| formula | space group | system | functional | result |
|---|---|---|---|---|
| S3SeW2 | Cm, monoclinic | -1% strain applied along the [010] axis | PBE+D3(BJ) | energy relative to the unstrained cell 1.387 meV/atom; uniaxial stress, positive in tension -2.349 GPa |
| Sr2NbWO6 | P4/m | at 4 GPa | r²SCAN+rVV10 | theoretical band gap 0.00 eV |